Calculated properties

1. perovskite CaTiO3 with 2 Ba for Ca and 2 Zr for Ti in 8 formula units, one quasi-random cell, stress-free, space group Cc: GGA-PBEsol (remark: not checked against measurements) highest optical phonon frequency at q = 0 (40-atom cell, no non-analytical correction) 804 cm-1